Simulation summary

Crystal  Symmetry  System  Method  Remark  Result
amorphous HfO₂/amorphous InGaZn₄O₇ heterostructure  -  O atom (bonded to 1 Ga at 1.85 Å and 3 Zn at 2.06 to 2.18 Å; 4.9 Å from the defect's centre; 5.9 Å into the amorphous InGaZn4O7 from the other interface) at an O vacancy (charge +2; 5.5 Å into the amorphous InGaZn4O7 from the interface) in a stack  HSE06 ΔSCF  atoms' shifts narrowly missed their lab check; one small model of the interface; includes a wider rearrangement of the stack  core-level O 1s binding-energy shift (relative to the same atom without the defect) 0.71 eV
GaSb (gallium antimonide)  F4̄3m, #216  under uniaxial tension along [111], all other stress components relaxed  RPBE  not checked against measurements; in r2SCAN an instability sets in before the peak  engineering tensile strain at the peak stress 15 %
substitutional S on the Ta site 3.3 Å below the N-terminated ε-TaN(101̄1) surface  -  -  BEEF-vdW on rescaled rev-vdW-DF2 geometries  the same calculation in rev-vdW-DF2 missed its lab check on pure metals  substitution energy (S taken from gaseous H2S minus H2, Ta returned to solid Ta) 5.14 eV
a free-standing (101) film of 6 cation layers cut from tetragonal (P42/nmc) ZrO2  -  indexed on a 3.6 × 3.6 × 5.2 Å cell, bare, doped with 1 Ca for Zr and 1 O vacancy per 45 Å² cell, dopants in the second cation layer  r2SCAN+rVV10  not checked against measurements  mean change on doping in the bond vectors of cation layer 1 (counted from the face near the dopants) 0.53 Å; mean change on doping in the bond vectors of cation layer 2 (counted from the face near the dopants) 0.35 Å; mean change on doping in the bond vectors of cation layer 3 (counted from the face near the dopants) 0.12 Å; mean change on doping in the bond vectors of cation layer 4 (counted from the face near the dopants) 0.04 Å; mean change on doping in the bond vectors of cation layer 5 (counted from the face near the dopants) 0.01 Å; mean change on doping in the bond vectors of cation layer 6 (counted from the face near the dopants) 0.01 Å
(111) face of bare silver  -  ordered monolayer of the phosphonic acid C12H24F3O3P (R-PO(OH)2 → RPO3H* + ½ H2, R = 12,12,12-trifluorododecyl), grafting density 4.63 molecules/nm², 1 per simulation cell  BEEF-vdW on rev-vdW-DF2 geometries  not checked against measurements  reaction energy per molecule (from the uncoated surface and the gas, negative if favourable) -1.35 eV; work function of the uncoated surface 4.65 eV
Ir(111) bearing 8.8 terrace O per nm²  -  etch step *IrO2 + *O → IrO3(g) (the Ir is an adatom, and takes O from the terrace), 1.02 nm² surface cell  rev-vdW-DF2//r2SCAN+rVV10  not checked against measurements; its electronic state is in doubt  reaction energy (to the adsorbed products, before desorption) -0.24 eV; reaction energy (to the adsorbed product in its lowest form found) -0.57 eV
the product complex of the gas-phase protolysis MgCp2 + HI → MgCpI + CpH  -  singlet  ωB97M-V//ωB97X-D3(BJ)  not checked against measurements  enthalpy at 298 K relative to the separated reactants -85.7 kJ/mol
gaseous SbH(iPr)2  -  name: hydridodiisopropylantimony  ωB97X-D3(BJ)  -  Sb-H distance (center to ligand) 1.711 Å; Sb-C distance (center to ligand) 2.157 Å; C-Sb-C angle 98 degrees; smallest C-Sb-H angle 94 degrees; largest C-Sb-H angle 95 degrees
amorphous indium-gallium oxide (1:2 In:Ga)  -  O atom (bonded to 1 In and 2 Ga; 2.76 Å from the defect) at interstitial H (charge -1; as H on metal; nearest metals Ga at 1.5 Å, Ga at 1.9 Å, Ga at 2.8 Å, In at 3.0 Å and Ga at 3.1 Å)  r2SCAN meta-GGA  such values missed their lab check; a learned potential made the glass; usually not the lowest form at this charge  quadrupole coupling C_Q of ¹⁷O 5.19 MHz; field-gradient asymmetry η 0.65
aqueous Hf–N bond cleavage by HF and H₃O⁺ in the HfF₃-NHHf(OH)₃ cluster model of an oxidized hafnium nitride surface  -  microsolvated by 3 additional H2O, c(preassociated etchant) = 1 mol/L, entering ligand first adds to the metal center  LC-ωPBE-D3(BJ)/SMD//B3LYP-D4  this method missed its lab check; includes the metal's uptake of water; the metal may hold too few waters; forms with a further bridge, which can be much lower, were left out  Gibbs energy of the reactant complex relative to the separated reactants (25 °C) -233.8 kJ/mol; Gibbs energy of the first transition state relative to the separated reactants (Hf-F forms, 25 °C) -199.2 kJ/mol; Gibbs energy of the intermediate relative to the separated reactants (with the bond whole and a new group other than water on the metal, 25 °C) -266.6 kJ/mol; Gibbs energy of the second transition state relative to the separated reactants (Hf-N breaks, 25 °C) -210.7 kJ/mol; Gibbs energy of the product complex relative to the separated reactants (25 °C) -348.2 kJ/mol
Ge(100)-(2×1), with one H on each dimer atom  -  Ga atom (in C2H6Ga; bonded to 2 C, and to Ge of the surface) of reacted GaMe3 (split into C2H6Ga (on Ge) and CH3 (on Ge)), coverage 0.78 per nm²  r2SCAN ΔSCF on r2SCAN+rVV10 geometries  its lab check passed, but had no case like this; its calibration, in a metal, may not carry over; other products may be lower  core-level Ga 2p3/2 binding energy (from the vacuum level of the adsorbate-free surface, calibrated to one measured line) 1121.93 eV
amorphous In-Ga-Zn oxide (In:Ga:Zn = 4:2:3)  -  O atom (neighbours Zn at 1.89 Å (which has 4 O), In at 2.20 Å (3 O), In at 2.21 Å (6 O), In at 2.25 Å (6 O); 3.64 Å from the defect) at an O vacancy holding one H (charge 0; as H on metal; the missing O was bonded to 2 In and 1 Zn; nearest metals Zn at 1.9 Å, In at 1.9 Å, In at 2.9 Å, In at 2.9 Å and Ga at 3.2 Å)  HSE06 on r2SCAN geometries  a learned potential made the glass; this form is never the stable one in HSE06  net s spin on the atom (in its PAW sphere) 0.006 electrons; net p spin on the atom (in its PAW sphere) 0.077 electrons
α-cristobalite SiO2(101) with 4.9 single silanols per nm²  -  band of the Si-O stretch of OH bonded to Hf and Si (one mode per cell) at the reacting site before the step O-HfCl3* + H2Se → O-HfCl2(SeH)* + HCl (earlier: HfCl4 binds at O-H and loses Cl as HCl), 1.6 nm² cell  rev-vdW-DF2  such values missed their lab check in r2SCAN+rVV10; less sure, as it couples to atoms that were held  harmonic wavenumber 800 cm-1
tetragonal SrTiO3  I4/mcm  Hg on Ti's site, charge -2, atom: O with 1 Ti at 1.80 Å, 1 Hg at 2.23 Å and 3 Sr at 2.49 to 2.91 Å, 2.2 Å from the defect  r2SCAN meta-GGA  -  Bader charge of O (ground state) -1.22 e; change in the Bader charge of O (from the perfect crystal) 0.09 e
TiSi₂ (titanium disilicide)  Cmcm, #63  mode I cleavage on (011), C49 structure, a < c < b, corrugated cleavage plane with the two sides interlocking by 0.40 Å, Si-terminated on both sides  RPBE on rescaled r2SCAN geometries  not checked against measurements; this cut was chosen for its relaxed work, and a flat one may break fewer bonds  rigid work of separation (both faces together, unrelaxed) 3.16 J/m²; peak traction (in rigid separation, estimated at r2SCAN's peak opening) 29.8 GPa
amorphous gallium-zinc oxide (1:2 Ga:Zn)  -  O atom (bonded to 2 Ga and 1 Zn; to 1 Ga and 2 Zn without the defect; 2.63 Å from the defect) at an O vacancy holding one H (charge -1; as H on metal; the missing O was bonded to 1 Ga and 2 Zn; nearest metals Zn at 1.4 Å, Ga at 1.6 Å, Zn at 2.3 Å, Zn at 3.2 Å and Zn at 3.3 Å)  r2SCAN meta-GGA  such values missed their lab check; a learned potential made the glass; metals trap two of the electrons, and in HSE06 such forms are almost never as stable as charge +1  quadrupole coupling C_Q of ¹⁷O 4.45 MHz; field-gradient asymmetry η 0.53
amorphous indium-zinc oxide (2:1 In:Zn)  -  O atom (bonded to 2 In and 1 Zn; 2.85 Å from the defect) at interstitial H (charge +1; as a hydroxyl; nearest metals Zn at 2.3 Å, In at 2.6 Å, In at 2.7 Å, In at 2.7 Å and In at 2.8 Å)  LAK on r2SCAN geometries  such values missed their lab check; a learned potential made the glass; the structure isn't a minimum in HSE06  quadrupole coupling C_Q of ¹⁷O 4.24 MHz
MoO(HCl)(NH₂)Cl₃ adsorbed on the Mo/N-terminated (001) surface of β-Mo₂N  -  -  rev-vdW-DF2  some starts fell apart, so it may be short-lived  net Bader charge on the adsorbate -1.99 e; work function change on adsorption (one adsorbate per 1.08 nm²) -0.40 eV
C-type yttrium oxide  -  substitutional tin on the yttrium site (Sn_Y), at the Y site with 6 O neighbors (average distance 2.28 Å), spin moment 1 μB in the 0 charge state and 0 μB in the -1 charge state  HISS  one charge is never the lowest (negative U)  mass-weighted displacement ΔQ between the charge states (0/-1) 2.74 amu^½ Å; largest displacement of an atom between the charge states (0/-1) 0.29 Å
AlH(CH₃)₂* → AlH(CH₃)* + CH₃* on CH₃-precovered (7.5 nm⁻²) Al/Ni-terminated NiAl(110)  -  surface cell area 0.94 nm²  harmonic transition-state theory on optB88-vdW//rev-vdW-DF2  the same calculation in rev-vdW-DF2 missed its lab check on clean surfaces' barriers; the barrier may be far too high, as the path may not begin at the reactant's lowest pose; counts from the reactant's rearranged layer; the top may be too high, as its layer is in a higher form than the reactant's  log10 of the reaction probability per collision from the gas (300 °C, if the layer doesn't block it) -4.5
amorphous In-Zn oxide (In:Zn = 1:2)  -  Zn atom (bonded to 4 O at 1.94 to 2.00 Å), defect-free, quenched sample 7  r2SCAN with semicore states  such values missed their lab check; a learned potential made the glass; the sign means little, as η is near 1  quadrupole coupling C_Q of ⁶⁷Zn -18.1 MHz
clean (110) surface of In₀.₅Ga₀.₅As  -  surface Ga atom (bonded to 3 As, and to F of the adsorbate; 0.4 Å below the adsorbate-free surface's top heavy atom) beside reacted XeF2 (split into Xe (with no bond to the surface), F (on Ga) and F (on As)), at a coverage of 0.69/nm²  PBEsol ΔSCF on r2SCAN+rVV10 geometries  its lab check passed, but had no case like this; the alloy is an ordered stand-in; other products may be lower  core-level Ga 2p3/2 binding-energy shift (relative to the substrate's own line) -0.13 eV
gas-phase protonolysis SnCl₂ + CH₃CH(CH₃)OH → Sn(CH₃CH(CH₃)O)Cl + HCl  -  -  ωB97M-V//ωB97X-D3(BJ)  -  reaction enthalpy at 298 K 47.1 kJ/mol; Gibbs energy of reaction at 100 °C and 1 bar 57.5 kJ/mol; Gibbs energy of reaction at 200 °C and 1 bar 60.9 kJ/mol; Gibbs energy of reaction at 300 °C and 1 bar 64.3 kJ/mol; Gibbs energy of reaction at 400 °C and 1 bar 67.7 kJ/mol
Al2SbAs  P-4m2  Zn on Al's site, an ordered alloy, with the pure elements as reservoirs  HSE06 hybrid DFT  not converged with the cell's size; not checked against measurements  formation energy with Fermi level at valence band top (charge 0) 1.01 eV
bare Si(111), with adatoms and rest atoms (2×2)  -  one impact of a neutral 50 eV Ar atom, incident along the normal, on a line that passes 1.28 Å from Si 1.3 Å below the top and 1.35 Å from Si 1.8 Å below the top, slab at 0 K, at the moment of the greatest force on the projectile  PBEsol on r2SCAN geometries  not checked against measurements; one trajectory, not a mean  potential energy (relative to the slab at rest and the projectile far away) 14.07 eV
amorphous GeSe  -  reaction Ge-Ge + HF → Ge-F + H-Ge of one molecule with one Ge-Ge bond, at one 2.53 Å bond picked as typical, with the attacked Ge bonded to 2 Se and 2 Ge, and the leaving Ge to 2 Se and 2 Ge at angles of 95°, 108° and 139° to the bond, in the product  r2SCAN+rVV10  a learned potential made the glass; other bonds change too  Bader charge of the attacked Ge 1.18 e; Bader charge of the leaving Ge 0.69 e; Bader charge of the molecule's F -0.77 e; Bader charge of the transferred H -0.31 e
amorphous Ga-Zn oxide (Ga:Zn = 2:1)  -  O atom (bonded to 2 Ga and 1 Zn at 1.81 to 2.08 Å), defect-free, quenched sample 3  LAK on r2SCAN geometries  such values missed their lab check; a learned potential made the glass  quadrupole coupling C_Q of ¹⁷O 3.08 MHz
the third transition state in the aqueous cleavage of the Si-N bond of Si(NH2)F2-NHSiH3 (a cluster model of silicon nitride) by HO2⁻ (keeping its O-O bond)  -  3 further explicit waters, etchant at 1 mol/L, associative path; at this point: Si-O forms and 2 H transfers  ωB97M-V/SMD//B3LYP-D4  -  Si-N Wiberg bond order (bond to the leaving group) 0.67; intrinsic atomic orbital charge on the central Si 1.84 e; intrinsic atomic orbital charge on the leaving N -1.18 e; Si-O Wiberg bond order (forming bond) 0.35
the reaction SiH3Cl* → SiH2Cl* + H* on Si-terminated CoSi2(111) precovered with 1.3 iPr-amd per nm²  -  1.49 nm² cell, iPr-amd: N,N'-diisopropylacetamidinate  optB88-vdW//rev-vdW-DF2  the same calculation in rev-vdW-DF2 missed its lab check on clean surfaces' barriers; DFT didn't follow the whole path  activation barrier from the adsorbed reactant 0.74 eV; reverse activation barrier from the separately adsorbed products 1.48 eV
O vacancy with added NH near the a-HfO₂/a-SiO₂ interface  -  at a depth of 1.2 Å in amorphous HfO₂ from interface 1  HSE06 hybrid DFT  one site in one model; a nearby site is lower; a lower state of another sort isn't counted; a lower structure may be missing; the passivant doesn't stay bonded at the defect; includes a wider rearrangement of the stack; an unsure charge correction; its depth differs with its charge; not checked against measurements  binding energy (positive if bound) relative to a free NH radical (Fermi level at the VBM of amorphous HfO2) 10.99 eV
aqueous cleavage of the Ge-Ge bond of GeH3-GeH3 (a cluster model of germanium) by OH⁻ with N(CH3)4⁺  -  adduct-free direct pathway, 1 M etchant as a preformed complex, 3 added explicit waters  PBE0-D3(BJ)/SMD//B3LYP-D4  this method missed its lab check; a structure keeps a stray imaginary mode; ωB97M-V's barriers for Ge and SiGe are far above those from measured etch rates  Gibbs energy barrier at 25 °C (largest rise from the reactants or any minimum reached first) 96.1 kJ/mol; log10 of the Eyring rate per bond in s⁻¹ (25 °C, 1 mol/L of preassociated etchant) -4.0
defect complex of an oxygen vacancy and an added fluorine atom near the a-Al₂O₃/a-SiO₂ heterointerface  -  at a depth of 5.2 Å in amorphous Al₂O₃ from interface 1  r2SCAN meta-GGA  one site in one model; a nearby site is lower; a lower state of another sort isn't counted; includes a wider rearrangement of the stack; a lower structure may be missing; not checked against measurements  binding energy (positive if bound) relative to interstitial F 5.1 Å into the amorphous Al2O3 (Fermi level at the VBM of amorphous Al2O3) 1.51 eV; binding energy (positive if bound) relative to interstitial F 5.1 Å into the amorphous Al2O3 (Fermi level at mid-gap of amorphous Al2O3) 1.51 eV